## Cl-passivated Ge(111), one Cl per top Ge, with 2.4 nm⁻² O added by adsorption, surface area of 1.25 nm² per cell
r2SCAN+rVV10 results
remark: a rebuilt layer, which a real surface needn't reach
average Bader charge of added O bonded to 2 Ge, at least one of which lies more than 0.6 Å above it: -1.30 e
average d(O–Ge) (added O bound to 2 Ge, one or more of which sit over 0.6 Å above it): 1.794 Å

## α-quartz SiO2(10-10) with 7.6 vicinal silanols per nm², after adsorbing 1.5 HF per nm², 1.31 nm² cell
r2SCAN+rVV10 results
⟨q$_{Bader}$⟩, added H, CN_O = 1: 0.60 e
average H–O bond length of added H bonded to 1 O: 0.966 Å

## HCl-dosed m-WO$_{3}$(001), initially clean, at an uptake of 1.8 HCl nm⁻², surface area of 1.08 nm² per cell
r2SCAN+rVV10 results
⟨q$_{Bader}$⟩, added Cl, CN_W = 1: -0.50 e
average Cl–W bond length of added Cl bonded to 1 W: 2.329 Å

## initially bare 4H-SiC(11-20), after adsorbing 14.9 HCl per nm², 1.07 nm² cell
r2SCAN+rVV10 results
remark: a rebuilt layer, which a real surface needn't reach
⟨q$_{Bader}$⟩, added H, CN_C = 1: 0.06 e
average H–C bond length of added H bonded to 1 C: 1.087 Å

## I-adsorbed Si(111) (θ = 7.8 I/nm², clean starting surface: 2×2 with adatoms and rest atoms), surface area of 1.53 nm² per cell
r2SCAN+rVV10 results
remark: a rebuilt layer, which a real surface needn't reach
⟨q$_{Bader}$⟩, added I, CN_Si = 1: -0.51 e
average I–Si bond length of added I bonded to 1 Si: 2.467 Å

## initially clean Ru(10$\bar{1}$0) after adsorption of 17.4 S atoms per nm², surface area of 0.92 nm² per cell
r2SCAN+rVV10 results
remark: a rebuilt layer, which a real surface needn't reach; r2SCAN+rVV10's magnetism here may be an artefact
⟨q$_{Bader}$⟩, added S, CN_Ru = 2: -0.36 e
average S–Ru bond length of added S bonded to 2 Ru: 2.202 Å

## tetragonal SrTiO$_{3}$(001) with a SrO top layer, initially bare, after 0.8 HCl per nm² are adsorbed, surface area of 1.21 nm² per cell
r2SCAN+rVV10 results
⟨q$_{Bader}$⟩, added Cl, CN_Sr = 2: -0.83 e
average Cl–Sr bond length of added Cl bonded to 2 Sr: 3.020 Å

## initially clean Au(111) after adsorption of 3.4 Cl atoms per nm², surface area of 0.87 nm² per cell
r2SCAN+rVV10 results
average Bader charge of added Cl at an fcc hollow site, bonded to 3 Au: -0.41 e
mean length of the bonds from added Cl in a face-centred cubic (fcc) hollow to its 3 Au neighbours: 2.645 Å

## GaN (10$\bar{1}$0) slab with every top Ga bonded to one OH and every top N to one H, plus 8.1 adsorbed HF per nm², surface area of 0.99 nm² per cell
r2SCAN+rVV10 results
remark: a rebuilt layer, which a real surface needn't reach
⟨q$_{Bader}$⟩, added H, CN_N = 1: 0.47 e
average H–N bond length of added H bonded to 1 N: 1.026 Å

## initially bare hexagonal La$_{2}$O$_{3}$(0001) after adsorption of 5.8 HBr per nm², surface area of 1.20 nm² per cell
r2SCAN+rVV10 results
remark: a rebuilt layer, which a real surface needn't reach
⟨q$_{Bader}$⟩, added Br, CN_La = 3: -0.71 e
average Br–La bond length of added Br bonded to 3 La: 3.110 Å

## initially bare ZrN(100), after adsorbing 7.2 H per nm², 0.84 nm² cell
r2SCAN+rVV10 results
remark: a rebuilt layer, which a real surface needn't reach
⟨q$_{Bader}$⟩, added H, CN_Zr = 2: -0.55 e
average H–Zr bond length of added H bonded to 2 Zr: 2.095 Å

## hydroxylated m-ZrO$_{2}$(001) (7.5 bridging OH nm⁻²) after exchange of 5.6 OH nm⁻² for Br, surface area of 1.07 nm² per cell
r2SCAN+rVV10 results
⟨q$_{Bader}$⟩, added Br, CN_Zr = 2: -0.64 e
average Br–Zr bond length of added Br bonded to 2 Zr: 2.777 Å

## initially bare bixbyite Y2O3(111), after replacing 6.2 O per nm² by S, 1.94 nm² cell
r2SCAN+rVV10 results
remark: a rebuilt layer, which a real surface needn't reach
⟨q$_{Bader}$⟩, added S, CN_Y = 3: -1.34 e
average S–Y bond length of added S bonded to 3 Y: 2.672 Å

## initially bare rutile GeO2(110), after replacing 8.4 O per nm² by 2 F each, 1.07 nm² cell
r2SCAN+rVV10 results
remark: sensitive to the slab's thickness
⟨q$_{Bader}$⟩, added F, CN_Ge = 1: -0.68 e
average F–Ge bond length of added F bonded to 1 Ge: 1.703 Å

## initially bare rutile SnO$_{2}$(110) surface at HBr coverage of 0.8 nm⁻², surface area of 1.29 nm² per cell
r2SCAN+rVV10 results
remark: sensitive to the slab's thickness
⟨q$_{Bader}$⟩, added H, CN_O = 1: 0.62 e
average H–O bond length of added H bonded to 1 O: 0.977 Å